Task: estimate the rev-vdW-DF2 result for MoCl₅ adsorbate on a clean NiAl(110) substrate (1.08 intact molecules per nm²) (remark: the same calculation in r2SCAN+rVV10 missed its lab check).
Answer: energy of adsorption, negative when adsorption is favorable -3.15 eV

Q: What does ωB97M-V/SMD//B3LYP-D4 give for the second transition state in the aqueous cleavage of the Zn-O bond of Zn(OH)(H2O)2-OIn(OH)2(H2O) (a cluster model of an oxide of In, Ga, Zn or Sn, such as IGZO or ITO) by F⁻ (3 further explicit waters, etchant at 1 mol/L, a path on which the metal first binds the new group; at this point: Zn-O breaks)?
A: The charge of the central Zn in Knizia's intrinsic atomic orbital scheme is 1.56 e and the IAO charge q(O) of the leaving atom is -1.01 e.

Q: What does transition-state theory on rev-vdW-DF2//r2SCAN+rVV10 give for the reaction [C5H7O2]* + Mo(cht)(CO)3 → [C5H7O2]Mo(cht)(CO)2* + CO (Mo(cht)(CO)3 = tricarbonyl(cycloheptatriene)molybdenum) at a full inhibitor layer of acetylacetone (enol) (bound by Hacac + OH* → C5H7O2* + H2O; 3.6 per nm²) on amorphous Al2O3 with 7.2 OH per nm² (1.11 nm² cell, gas at 10 Pa) (remark: not checked against measurements; an unconfirmed saddle; one patch of a glass that a learned potential made; the slab has a lower form; with estimated vibrations)?
A: The Ea(from adsorbed state, 250 °C) in the Arrhenius rate law is 1.68 eV, the base-10 logarithm of the unimolecular rate constant from the adsorbed state in s⁻¹ at 250 °C is -4.4, the log10 of the rate constant of the reverse reaction in s⁻¹ at 250 °C is 10.3 and the log10 of the reactive uptake coefficient at 250 °C is -18.0.

Q: What does HSE06 give for wurtzite GaN alloyed with Li and Hf at 8.33% and 16.7% of the cation sites, respectively (cell and ions relaxed to zero stress, single Ga₃₆Hf₈Li₄N₄₈ SQS cell) (remark: not checked against measurements)?
A: The vL along c at constant D is 6.44 km/s.

Q: What does ωB97M-V without VV10//ωB97X-D3(BJ) give for gaseous HfClBr (name: bromochlorohafnium) (remark: spin-contaminated)?
A: The μ is 0.09 D.

Q: What does r2SCAN+rVV10 give for the reaction AsH3(g) → AsH2* + H* (dissociative adsorption) at the two atoms of one dimer (bare Si and bare Si) on clean Si(001)-2×1 with +3.0% in-plane biaxial strain (2.51 nm² simulation cell)?
A: The d(As–Si) at the TS (bond formed) is 2.40 Å, the d(H–Si) at the TS (bond formed) is 2.17 Å, the TS bond length of the As–H bond that is cleaved is 1.63 Å and the lower limit of the transition-state imaginary frequency is 836 1/cm.

Q: What does r2SCAN-D4//ωB97X-D3(BJ) give for the product complex of the gas-phase ligand exchange IrCl3 + Al(CH3)3 → Ir(CH3)Cl2 + Al(CH3)2Cl (triplet) (remark: not checked against measurements; strong spin-orbit coupling is left out)?
A: The ΔH_298 with respect to the isolated reactants is -271.5 kJ/mol.

Task: estimate the transition-state theory on CCSD(T)//PBE0-D3(BJ) with Lindemann falloff result for the gas-phase reaction Rh(EtCp)(cod) → RhH(cod) + cyclo[C(CHCH3)CHCHCHCH] (cod: 1,5-cyclooctadiene) (remark: the same calculation in ωB97M-V missed its lab check on main-group rates).
Answer: lg(k/s⁻¹) at 300 °C in 100 Pa of N₂ -17.1

Task: estimate the a collision-limit estimate on PBE0-D3(BJ) with Lindemann falloff result for the gas-phase reaction ScCl3 → ScCl2 + Cl (remark: not checked against measurements).
Answer: log10 of an upper bound on the rate constant in s⁻¹ at 300 °C, in 100 Pa of N₂ -30.6

Task: estimate the HSE06 on r2SCAN geometries result for Ti-doped SnO₂ (P42/mnm, 4.17% of Sn sites substituted, 1.1×10²¹ cm⁻³) (periodically repeated neutral dopants, lattice constants fixed at the undoped r2SCAN values, no SOC) (remark: this method missed its lab check).
Answer: calculated change in the gap between the host-like VBM and CBM on doping 0.101 eV

Task: estimate the detailed balance with unit sticking on rev-vdW-DF2 result for CH₃C(CH₃)O adspecies on the Si termination of C54 TiSi₂(111) (remark: this method missed its lab check on binding energies).
Answer: log10(kd/s⁻¹) for desorption at 200 °C 7.0, log10(kd/s⁻¹) for desorption at 300 °C 9.0 and log10(kd/s⁻¹) for desorption at 400 °C 10.4

Q: What does harmonic transition-state theory on optB88-vdW//rev-vdW-DF2 give for the reaction Si2H6* + Cl* → SiH3SiH2* + HCl* on Si-terminated ZrSi2(021) (axes c < a < b) (remark: the same calculation in rev-vdW-DF2 missed its lab check on barriers)?
A: The log10 of the backward rate constant in site⁻¹ s⁻¹ at 300 °C and unit coverages is 5.4.

Task: estimate the harmonic transition-state theory on RPBE//rev-vdW-DF2 result for dissociation of adsorbed Al(CH₃)₂ClI into adsorbed Al(CH₃)₂Cl and an adsorbed I atom on Al-terminated γ-TiAl(110).
Answer: lg(k_fwd/s⁻¹) at 200 °C 4.8, lg(k_fwd/s⁻¹) at 300 °C 6.2, lg(k_fwd/s⁻¹) at 400 °C 7.2 and log10 of the backward rate constant in site⁻¹ s⁻¹ at 300 °C and unit coverages 6.8

Q: What does HSE06 on r2SCAN geometries give for Lu-doped InGaZnO₄ (R3m, 25% of Zn sites substituted, 3.1×10²¹ cm⁻³) (periodically doped crystal, Ga and Zn segregated by layer, neutral dopants, cell held at the pristine r2SCAN size and shape, no spin-orbit interaction) (remark: this method missed its lab check)?
A: The electron effective mass from the plasma frequency is 0.611 m0 and the ħω_p is 2.63 eV.

Task: estimate the r²SCAN result for substitutional Y on the Ru site at the maximum of the generalized stacking fault energy (GSFE) curve for 1/3[1-100] slip on the (0001) plane in Ru (P6₃/mmc).
Answer: Bader charge of Y at the site nearest the fault plane 1.50 e, shortest interatomic distance from Y at the site adjacent to the fault plane (closest site) 2.72 Å, yttrium Bader net charge away from the fault (bulk-like site) 1.47 e, shortest interatomic distance to Y at a site far from the fault 2.752 Å and relaxation volume Ω_rel in the bulk-like region distant from the fault 9.7 Å^3

Task: estimate the PBEsol result for the 12-formula-unit anatase TiO₂ cell containing 2 Al_Ti and 1 oxygen vacancy (V_O) (lowest-energy arrangement identified, zero stress, space group C2/m, ideal anatase cell setting with a ≤ b) (remark: not checked against measurements).
Answer: lattice parameter a 3.667 Å, lattice constant b 3.814 Å, cell parameter along the c axis 9.687 Å, V per formula unit 33.85 Å^3 and largest absolute difference between a cell angle and 90° 2.1 °

Q: What does r2SCAN+rVV10 give for the reaction [C2H3O2]* + Ru(tmm)(CO)3 → [C2H3O2]Ru(tmm)(CO)2* + CO (Ru(tmm)(CO)3 = tricarbonyl(trimethylenemethane)ruthenium) at a full inhibitor layer of acetic acid (bound by AcOH → C2H3O2* + ½ H2; 5.6 per nm²), less one molecule per cell, on bare (100) face of TiN (1.78 nm² periodic slab model) (remark: not checked against measurements; from a constrained structure, not a true saddle; other bonds change too; the true top may be higher)?
A: The transition-state level, with the zero of energy at the separated reactants is 0.84 eV and the activation barrier from the adsorbed state is 1.91 eV.

Task: estimate the PBEsol result for S substituting for Si at the coincidence interface of Pnma NiSi(010) with Ta-terminated WC-type TaN(0001) (one solute atom per 1.42 nm², matched at 5:19 surface cells, rotated by 7.4°, TaN strained by 3.5% and -3%) (remark: not checked against measurements; an idealized interface, with no sites tried inside the TaN).
Answer: lowest segregation energy, referenced to a substitutional site in bulk NiSi (negative values favour segregation) -0.77 eV

Task: estimate the PBE0-D3(BJ)//ωB97X-D3(BJ) result for the gas-phase dissociation HfCp2Me → HfCp2 + CH3 (remark: not checked against measurements; a ground state's spin is unsure).
Answer: D_0 3.10 eV

Q: What does LAK on r2SCAN geometries give for an O atom (bonded to 4 In; 3.06 Å from the defect) at an O vacancy holding one H (charge +1; as H on metal; the missing O was bonded to 3 In; nearest metals In at 2.0 Å, In at 2.3 Å, In at 2.4 Å, In at 3.1 Å and In at 3.6 Å) in a-In–Ga–Zn–O with cation ratio In:Ga:Zn = 10:1:1 (remark: such values missed their lab check; a learned potential made the glass; the sign means little, as η is near 1)?
A: The ¹⁷O C_Q is -2.48 MHz.

Q: What does RPBE on rescaled rev-vdW-DF2 geometries give for Ni-terminated δ-Ni₂Si(100) with Mo substituted for one Si atom 3.1 Å below the surface (crystal axes b, a, c in order of increasing length) (remark: the same calculation in rev-vdW-DF2 missed its lab check on pure metals; reference state: metastable, as a structure with a displaced host atom lies lower)?
A: The E_segr from a like site at 3.5 Å depth to this site (negative if exothermic) is 0.07 eV.

Task: estimate the r2SCAN+rVV10//rev-vdW-DF2 result for the reaction SiH2OH* → SiH2* + OH* on Si-terminated hexagonal MoSi2(10-11) (remark: not checked against measurements; the surface itself rearranges).
Answer: ΔE_rxn (species adsorbed separately) -0.12 eV

Q: What does r²SCAN give for an H atom (neighbours Zn at 1.61 Å (which has 3 O), In at 2.11 Å (5 O); nearest O at 2.42 and 2.65 Å) at interstitial H (charge -1; as H on metal; nearest metals Zn at 1.6 Å, In at 2.1 Å, Ga at 2.7 Å, In at 2.8 Å and In at 3.3 Å) in a-In–Ga–Zn–O with cation ratio In:Ga:Zn = 2:2:1 (remark: such values missed their lab check, which had only other elements; a learned potential made the glass; usually not the lowest form at this charge; includes a lasting rearrangement of the glass)?
A: The ²H quadrupole coupling constant C_Q is 0.059 MHz and the asymmetry parameter of the nuclear quadrupole interaction is 0.29.

Q: What does r2SCAN+rVV10//rev-vdW-DF2 give for CH₂CC on Mo(110) (remark: the same calculation in rev-vdW-DF2 missed its lab check)?
A: The formation energy (reference species: CH₄(g), H₂(g)) is 2.62 eV.

Task: estimate the scalar-relativistic CCSD(T) result for an isolated pair of neutral P and Sb atoms (lowest electronic state found, relative to the separate atoms) (remark: not checked against measurements).
Answer: V(r = 0.7 Å) 509.5 eV, V(r = 0.8 Å) 309.0 eV, V(r = 0.9 Å) 193.2 eV, V(r = 1 Å) 125.2 eV, V(r = 1.1 Å) 83.29 eV and V(r = 1.2 Å) 55.88 eV

Task: estimate the r2SCAN on rescaled PBEsol geometries result for a freestanding nanowire (growth direction [110], diameter 0.61 nm) of Co (Fm-3m) (7 atoms/cell) (remark: a lower magnetic state may have been missed).
Answer: max. site magnetic moment 2.00 μ_B, lowest signed atom-resolved magnetic moment (positive along the largest moment) 1.85 μ_B and sum of local magnetic moments per 7-atom cell 13.75 μ_B

Q: What does r²SCAN give for the point defect Va_O in monoclinic Ga₂O₃ (lowest formation energy configuration for each q) (remark: not checked against measurements)?
A: The P_min (q = +2, EF at VBM), lowest principal value of the elastic dipole tensor Pij (P > 0 for expansion) is 2.8 eV, the intermediate principal value of the elastic dipole tensor (positive = expansive) for charge state +2, Fermi level at the VBM is 5.3 eV and the maximum eigenvalue of the elastic dipole tensor Pij for q = +2 and EF = E_VBM (positive = expansive) is 9.5 eV.

Task: estimate the HISS result for substitutional N at the O site in a-InGaZnO with In:Ga:Zn = 3:1:1 (4-fold O site, pre-defect distances 2.00/2.06 Å to Zn and 2.12/2.21 Å to In) (remark: a learned potential made the glass; not checked against measurements, and a related check on crystals missed; one site in one model).
Answer: reaction energy for filling the oxygen vacancy with ½N₂ (charge state 0 → -1, Fermi level at the CBM, negative if favorable) -0.41 eV and reaction energy for filling the oxygen vacancy with ½N₂ (charge state +2 → -1, Fermi level at the CBM, negative if favorable) -0.59 eV

Q: What does RPBE give for the (Al_Ti + Va_Ti) complex in α-Ti (in the energetically most favorable arrangement on its migration route) (remark: a rival form or path lies close; the same calculation in PBEsol missed its lab check)?
A: The defect relaxation volume is -8.7 Å^3.

Task: estimate the LDA result for Be-doped rock-salt MgO (1 Be replacing Mg in 16 formula units) ((001) film, 0% epitaxial strain, R3m phase, pseudocubic a ≤ b, monodomain, at constant strain and T = 0 K) (remark: the same calculation in r2SCAN+rVV10 missed its lab check; r2SCAN+rVV10 misses the rise in permittivity seen in real (Be,Mg)O films).
Answer: lowest principal static k-value 9.68, middle principal value of the diagonalised static permittivity tensor 9.68 and max. principal static k-value 10.5

Task: estimate the LAK ΔSCF on r2SCAN geometries result for an O atom (neighbours Zn at 1.87 Å (which has 4 O), In at 2.04 Å (5 O), In at 2.12 Å (5 O)) in a-In–Ga–Zn–O with cation ratio In:Ga:Zn = 4:2:3 (quenched sample no. 6, free of defects) (remark: not checked against measurements; a learned potential made the glass).
Answer: ΔEB(O 1s) with respect to the pristine-film O average -0.36 eV

Q: What does ωB97M-V/C-PCM//B3LYP-D4 give for the aqueous cleavage of the Si-N bond of Si(NH2)(OH)2-NHSiH3 (a cluster model of silicon nitride) by HF (3 further explicit waters, etchant at 1 mol/L, associative path) (remark: this method missed its lab check; probably overstates the barrier, as another protonated group would leave first; ωB97M-V's Si-N barriers are far below those from measured etch rates)?
A: The largest free energy barrier at 25 °C measured from the reactants or any preceding minimum is 60.8 kJ/mol and the common logarithm of the transition-state theory (TST) rate per bond per second in 1 molar etchant at 25 °C is 2.1.